DFT results

O interstitial near the amorphous HfO$_{2}$/amorphous SiO$_{2}$ interface, site in a-SiO$_{2}$ at 4.0 Å from interface no. 1, bound to 2 O in the +2 state and to 3 Hf in the -2 state by r2SCAN meta-GGA (remark: one site in one model; the defect moves or rebonds away from this site; its depth differs with its charge; the same calculation in HSE06 missed its lab check) => +1/0 trap level above the valence band edge of amorphous HfO$_{2}$ 0.33 eV